DFT results

Dy₂K₃PmS₆ (C2/m, No. 12) by r2SCAN+rVV10 → distance to the next valence band 0.00 eV
MgZr(BO3)2 (R-3) by DFT-r2SCAN → distance to the next valence band 0.17 eV